Computed values

zinc blende GaAs (space group No. 216), interstitial C atom, charge +1, spin 1/2, about C2v symmetry, nucleus: Ga with 4 As at 2.44 to 2.45 Å, 6.21 Å from the atom with the most spin, mean of 2 alike
functional: DD-PBE0 on HSE06 geometries
remark: the isotropic part lacks core polarization
isotropic hyperfine parameter a(⁶⁹Ga): 12.4 MHz
b(⁶⁹Ga) (axial hf term, A∥ = a + 2b): 0.51 MHz

gaseous MoO2I⁻, triplet, anion of: iododioxomolybdenum
functional: ωB97X-D3(BJ)
ZPE: 0.164 eV

a-In-Zn-O (cation ratio In:Zn = 1:3), O atom (bonded to 1 In and 3 Zn; 3.31 Å from the defect) at an O vacancy (charge 0; the missing O was bonded to 4 Zn; nearest metals Zn at 1.5 Å, Zn at 1.9 Å, Zn at 2.2 Å, Zn at 2.3 Å and Zn at 3.3 Å)
functional: LAK on r2SCAN geometries
remark: such values missed their lab check; a learned potential made the glass; includes a lasting rearrangement of the glass
C_Q(¹⁷O): 2.56 MHz

α-cristobalite SiO₂(101) slab bearing 4.9 single silanols (≡Si-OH) per square nanometer of surface, band of the wag of CH2 bonded to C and N (mixed with the umbrella of CH3 bonded to C; 3 modes per cell) at the reacting site after the step O-H* + Hf(NEtMe)4 → O-Hf(NEtMe)3* + HNEtMe, 1.6 nm² surface cell
functional: r2SCAN+rVV10
remark: such values missed their lab check in r2SCAN+rVV10; the product may have lower forms
lower end of the band's harmonic frequency range: 1370 1/cm
upper end of the band's harmonic frequency range: 1380 1/cm

gaseous c-C3F6, name: hexafluorocyclopropane
functional: ωB97M-V//ωB97X-D3(BJ)
remark: not checked against measurements
IE_ad (rearranged cation structure): 10.05 eV
anion VDE: 1.80 eV

amorphous Si₄₀O₇₀ cell representing SiOₓ at x = 1.75, reaction Si-O + NH3 → Si-NH2 + H-O of one molecule with one Si-O bond, reactant state with the molecule at the site, one scissile bond of 1.63 Å picked for a low-energy TS, attacked Si centre bearing 4 O, departing O bearing 2 Si at 140° to the scissile bond
functional: r2SCAN+rVV10
remark: the glass is a bond-switching model
r(Si_attacked–O_leaving): 1.71 Å
internuclear distance r between the attacked silicon and the nitrogen of the attacking molecule: 1.95 Å
d(N_molecule–H_transferred): 1.02 Å
O···H distance (leaving atom to transferred atom): 2.36 Å

aqueous Sn(OH)3-OSn(OH)3, before any attack on the bond shown by the dash
functional: B3LYP-D4/C-PCM
Sn(central)–O(leaving) bond length: 1.967 Å

Si(100)-(2×1):Cl with one Cl per dimer atom, etch step (*Si)2SiCl2 + H2O(g) → (*Si)SiCl2(OH) + *SiH (H2O breaking the Si-Si back bond; once the site has reacted with 1 Cl2), cell area 1.18 nm²
functional: HSE06-D3(BJ)//r2SCAN+rVV10 with a ωB97M-V cluster correction
remark: r2SCAN+rVV10 missed its lab check on barriers; includes the strain of a crowded layer
activation energy Ea with respect to the adsorbed reactant state: 0.31 eV
energy of the transition state with respect to the infinitely separated reactants: 0.17 eV
back-reaction barrier: 1.83 eV
overall barrier height (largest energy of any state relative to any preceding state): 0.31 eV

gaseous RuBr2(CO)⁺, cation of: dibromo(carbonyl)ruthenium
functional: ωB97M-V//ωB97X-D3(BJ)
remark: a ground state's spin is unsure
spin multiplicity of the lowest electronic state: 4

splitting of surface-bound BF into adsorbed boron and fluorine atoms on Ru(0001)
functional: optB88-vdW//rev-vdW-DF2
remark: not checked against measurements
ΔE of reaction with adsorbates at infinite separation: 1.33 eV

Ce-doped t-HfO₂ (P42/nmc) at 6.25% of cation sites, with dopants filling successive neighbouring cation planes perpendicular to the polar-phase b axis, no external stress, supercell composition Hf₃₀Ce₂O₆₄
functional: r2SCAN+rVV10
average dynamical charge of Ce, Born (transverse): 5.32 e
average dynamical charge of Hf, Born (transverse): 5.31 e
average dynamical charge of O, Born (transverse): -2.66 e

rutile TiO₂ with 1 Al_Ti and 1 H_i per 16-f.u. cell, space group P1, fully optimized lattice, most stable atomic arrangement found
functional: r2SCAN+rVV10
remark: not checked against measurements; the rutile cell can't hold a distortion that may lower it
O character of the VBM: 0.98
normalised weight w_Ti at the conduction band edge: 0.95
normalised weight w_O at the conduction band edge: 0.05

TiTaN₂ (space group No. 141), Mo substituting for Ta, alloy with an ordered atomic arrangement
functional: r2SCAN
net Bader charge of molybdenum: 1.23 e
magnetic moment on the Mo atom: 0.0 μB
trace of the relaxation volume tensor: 0.8 Å3
shortest Mo-N interatomic distance: 2.18 Å
shortest Mo-Ti interatomic distance: 2.80 Å
shortest Mo-Ta interatomic distance: 2.81 Å

am-InGaZnO₄, O atom (neighbours Ga at 1.93 Å (which has 4 O), Zn at 1.95 Å (5 O), Ga at 1.97 Å (5 O)), undefected host, quenched structure no. 4, broadening width 1 eV, energies corrected to reproduce the experimental peak in ZnO
functional: LAK with a full core hole on r2SCAN geometries
remark: such values missed their lab check; a learned potential made the glass
O K-edge absorption onset at a cross section of 0.25 Mb: 531.82 eV
center of mass of the O K-edge XAS spectrum between 528 and 548 eV: 538.77 eV
position of the 1st of 4 absorption peaks at the O K edge: 534.3 eV
position of the 2nd of 4 oxygen K-edge absorption peaks: 538.6 eV
energy of the 3rd of 4 peaks in the O K-edge XAS spectrum: 541.6 eV
O K-edge XANES peak energy (peak 4 of 4): 545.5 eV

o-HfO₂ (space group No. 29), C substituting for O, site 4a, local environment Hf: 4, O: 3, mean bond length at the site 2.33 Å
functional: DD-RSH-CAM
remark: an unsure finite-size correction
transition level ε(+4/+6) measured from the VBM: 3.09 eV
transition level ε(+4/+6) measured down from the CBM: 4.01 eV

Mg:HfO₂ in the non-polar Pbcn phase, with Mg on 3.12% of cation sites and compensating V_O on 1.56% of O sites, in-plane lattice fixed to the polar phase's (001) plane at -1% biaxial strain, most stable orientation of this phase, one Hf₃₁MgO₆₃ special quasirandom structure
functional: r2SCAN
remark: not checked against measurements
shortest lattice parameter of the pseudocubic cell: 4.977 Å
length of the middle pseudocubic axis: 5.187 Å
largest pseudocubic lattice parameter: 5.684 Å